Simulation summary

When sulfur-site chlorine complexed with a tungsten-site vacancy (Cl_S–V_W) in 2H-WS2 is calculated with HSE (remark: shallow levels aren't counted), the most positive stable net charge is 0 e and the lower limit of the stable charge-state range is -2 e. When hafnium-site yttrium complexed with hydrogen at an interstitial site (Y_Hf–H_i) in zircon-type HfSiO4 is calculated with HSE (remark: shallow levels aren't counted), the most positive stable net charge is 1 e and the lower limit of the stable charge-state range is -2 e. We ran HSE on aluminum-site zinc (Zn_Al) in AlN (remark: shallow levels aren't counted) and found that its most positive stable net charge is 1 e and its lower limit of the stable charge-state range is -1 e. When Ca on Zr's site next to interstitial H in monoclinic ZrO2 (P21/c) is calculated with HSE (remark: the host may rearrange around Ca_Zr–H_i(+1); shallow levels aren't counted), the most positive stable net charge is 1 e. When a carbon-site vacancy complexed with hydrogen at an interstitial site (V_C–H_i) in 3C-SiC (F-43m) is calculated with HSE (remark: the atom fills the vacancy; shallow levels aren't counted), the most positive stable net charge is 3 e. We ran HSE on oxygen-site nitrogen complexed with tin-site niobium (N_O–Nb_Sn) in rutile SnO2 (P4_2/mnm) (remark: N_O–Nb_Sn(+6) may not be converged; the host may rearrange around N_O–Nb_Sn(+6); shallow levels aren't counted) and found that its most positive stable net charge is 6 e. When Ga on Si's site next to In on Si's site in diamond cubic Si (Fd-3m) is calculated with HSE (remark: shallow levels aren't counted), the most positive stable net charge is 0 e and the lower limit of the stable charge-state range is -2 e. When aluminum-site germanium complexed with an oxygen interstitial (Ge_Al–O_i) in α-Al2O3 is calculated with HSE (remark: shallow levels aren't counted), the most positive stable net charge is 2 e and the lower limit of the stable charge-state range is -3 e.